compound	symmetry	system	theory	remark	result
a-SiO2 (4.1 OH/nm²)	-	reaction O-[C3H9Si]* + Ru(acac)2(CO)2 → O-Ru(acac)(CO)2* + [C3H9Si]acac (Ru(acac)2(CO)2 = bis(acetylacetonato)dicarbonylruthenium) at a full inhibitor layer of (dimethylamino)trimethylsilane (bound by SiMe3(NMe2) + H* → SiC3H9* + C2H7N; 2.8 per nm²), simulation cell cross-section 1.45 nm²	rev-vdW-DF2//r2SCAN+rVV10	not checked against measurements; from a constrained structure, not a true saddle; one patch of a glass that a learned potential made; the slab has a lower form	ΔE‡ relative to the separated reactants 3.33 eV; surface reaction barrier starting from the adsorbed state 4.08 eV
LaScO3 in its perovskite form	-	P21/m phase, (001) film, biaxial strain of +3%, a ≤ b in pseudocubic notation	r2SCAN+rVV10	this method missed its lab check; r2SCAN+rVV10 missed a lab check of how strain shifts anatase's soft mode	frequency of the soft mode polarized along a 121 1/cm; soft-mode frequency (E ∥ b) 96 1/cm; ω_soft (E ∥ c) 156 1/cm; proportion of the ionic dielectric response along a arising from the soft phonon 0.55; Δε_soft/ε_ion along b 0.11; fractional soft-mode contribution to ε_ion along c 0.48
RuAl	Pm-3m	in shear on (123) along [11-1], other stresses relaxed	GGA-PBEsol	-	shear stress based on instantaneous area at a shear strain γ of 1.4% 1.39 GPa; shear stress based on instantaneous area at a shear strain γ of 3.5% 3.50 GPa; shear stress based on instantaneous area at a shear strain γ of 7% 7.10 GPa; shear stress based on instantaneous area at a shear strain γ of 10.5% 10.7 GPa; shear stress based on instantaneous area at a shear strain γ of 14% 14.1 GPa; shear stress based on instantaneous area at a shear strain γ of 17.5% 16.9 GPa
InGaZnO4 (IGZO)	P2/m	point defect Os_Ga, ordered cations, spin moment of 2 μB in the +1 charge state and 3 μB in the 0 charge state	HISS	a lower electronic state was found; such values missed their lab check	vertical electron photoionization energy of the defect in charge state 0 2.23 eV; vertical PL energy, valence band hole captured by the defect at q = 0 1.82 eV
monoclinic hafnium oxide	P21/c	F_O-v_O, 3-fold Hf-coordinated O site (mean distance 2.08 Å) and 3-fold Hf-coordinated O site (mean distance 2.08 Å), total magnetic moment 1 μB for q = +2 and 0 μB for q = +1, metastable configuration for q = +1	r2SCAN meta-GGA	the pair isn't bound at some charges; the host also self-traps holes; such barriers missed their lab check, and real ones can be far lower	classical h⁺ capture barrier (CCD curve crossing, q_initial = +1) 1.18 eV; Marcus activation energy for hole capture by the defect in charge state +1 1.25 eV
amorphous Si3N4 with 4.3 NH2 and 4.3 NH per 100 Å² of surface	-	reaction [C5HF6O2]* + HfCl4 → Cl* + [C5HF6O2]HfCl3 at a full inhibitor layer of hexafluoroacetylacetone (enol) (bound by Hhfac + NH2* → C5HO2F6* + NH3; 1.7 per nm²), simulation cell cross-section 1.16 nm²	r2SCAN+rVV10	one patch of a glass that a learned potential made; the slab has a lower form	Bader charge on the reacting Si atom in the transition state 3.07 e; Bader charge on the reacting O atom in the transition state -1.26 e; Bader charge on the reacting Hf atom in the transition state 2.51 e; Bader charge on the reacting Cl atom in the transition state -0.65 e
Ru(0001) with one hcp-bound O atom per four top-layer Ru atoms (2×2 periodicity)	-	surface Ru atom (bonded to 9 Ru, and to C of the adsorbate; 1.2 Å below the adsorbate-free surface's top heavy atom) beside the adsorbed product of the step Pt(MeCp)Me3 → Pt(MeCp)Me2* + Me*, adsorption density 0.99 nm⁻²	r2SCAN ΔSCF on r2SCAN+rVV10 geometries	its lab check passed, but had no case like this; the product may have lower forms	Ru 3d5/2 core-level binding energy relative to EF (calibrated against one experimental peak) 279.61 eV; Ru 3d5/2 binding energy shift relative to the substrate peak -0.38 eV; initial-state component of the Ru 3d5/2 binding energy shift with respect to the substrate line -0.35 eV; Ru 3d5/2 XPS shift due to final-state effects, measured from the substrate's own peak -0.03 eV
CCCCC* → CCC* + C2* on Ir(111)	-	-	harmonic transition-state theory on rev-vdW-DF2	this method missed its lab check on barriers	log10 of the forward rate constant in s⁻¹ at 200 °C -4.6; log10 of the forward rate constant in s⁻¹ at 300 °C -1.6; log10 of the forward rate constant in s⁻¹ at 400 °C 0.5; lg(k_rev/s⁻¹) at 300 °C, site-normalised, unit coverages 1.7
diamond cubic silicon	-	point defect Pd_Si, charge +1, spin 1/2, about C3v symmetry, nucleus: Si with 3 Si at 2.34 to 2.38 Å and 1 Pd at 2.38 Å, 3.99 Å from the atom with the most spin, mean of 3 alike	r2SCAN on HSE06 geometries	-	site spin magnetisation (Voronoi-cell integration) 0.039 electrons
3R-tantalum carbosulfide	R-3m	-	r2SCAN meta-GGA	without dispersion, so weakly bound layers or chains may lie too far apart	hexagonal lattice constant a 3.286 Å; c (hexagonal axes) 26.691 Å
ferroelectric LiTaO3	R3c	Sn on Li's site, with the pure elements as reservoirs	r2SCAN with HSE06 band edges	not checked against measurements	energy of defect formation with the Fermi level at the gap centre 1.09 eV; defect charge state q (EF at midgap) 3 e
the reaction cyclo[C(CH2CH3)CH2CHCHCHCH]* → PhEt* + H* on Mo(110)	-	PhEt: ethylbenzene	rev-vdW-DF2	-	C–H distance in the transition state, breaking bond 1.43 Å; modulus of the imaginary harmonic frequency of the transition structure on a rigid slab 852 1/cm; q_Bader(ads) at the TS -1.07 e; ZPE difference between transition state and initial state -0.10 eV
amorphous indium gallium oxide with an atomic In:Ga ratio of 3:1	-	O atom (of a hydroxyl; neighbours In at 2.19 Å (which has 6 O), In at 2.29 Å (6 O), In at 2.33 Å (6 O); H at 0.992 Å; 0.99 Å from the defect) at interstitial H (charge +1; as a hydroxyl; nearest metals In at 2.7 Å, In at 2.8 Å, In at 2.8 Å, In at 3.0 Å and In at 3.0 Å)	LAK with a full core hole on r2SCAN geometries	such values missed their lab check; a learned potential made the glass; includes a lasting rearrangement of the glass	O K-edge absorption onset shift relative to the same atom without the defect 1.33 eV; O K-edge NEXAFS centroid shift referenced to the same atom without the defect 0.69 eV
rutile modification of TiO2	-	(110) film at +0.5% biaxial strain, space group Imma, the ideal rutile cell's axes a ≤ b, single domain at 0 K and fixed strain	r2SCAN+rVV10 with PBEsol's Born charges and ε∞	this method missed its lab check; its symmetry isn't settled; undoped rutile TiO2 comes out much too soft	mean zero-frequency dielectric permittivity ε(0) 331; zero-frequency dielectric constant for E ⊥ film plane 215; static relative permittivity along the a axis 234; total (electronic + ionic) dielectric constant along b 234; static relative permittivity along the c axis 530